orthorhombic LaGdNiAu (Amm2) / r²SCAN / compression modulus: 73 GPa
cubic Be3Fe2Zr3O12 (Ia-3d) / r²SCAN+U / magnetic moment: 0.00 μB per atom